Computed values

At the PBE+D3(BJ) level, GaSBr [Pmmn] (remark: without LO-TO splitting) shows a highest phonon wavenumber at q = 0 (without LO–TO splitting) of 335 1/cm.

At the SevenNet-l3i5 (machine-learned potential) level, MoSn2 [P6_222] (+1.6% biaxial strain in the (0001) plane) (remark: doubtful: it relaxed to a cell whose proportions differ from the given one's by over 8%; without LO-TO splitting) shows a highest phonon wavenumber at q = 0 (without LO–TO splitting) of 188 1/cm.

At the vdW-DF2 level, PdCd3 [Pm-3m] (+3% uniaxial strain along [001]) (remark: without LO-TO splitting) shows a highest phonon wavenumber at q = 0 (without LO–TO splitting) of 134 1/cm.

At the DFT (LDA) level, Cr2Tl [I4/mmm] (+1% uniaxial strain along [001]) (remark: without LO-TO splitting) shows a highest phonon wavenumber at q = 0 (without LO–TO splitting) of 342 1/cm.